First-principles data

Ir$_{2}$Er$_{6}$CaPo$_{2}$ (Imm2), compare: mixture / LDA (remark: 4f moments left out) / highest LDA on-site magnetic moment: 0.00 μB